Calculated properties

Crystal; Symmetry; Theory; Conduction-band effective mass [m₀]
CdBeSe2; Pna21; DFT-LDA; 0.15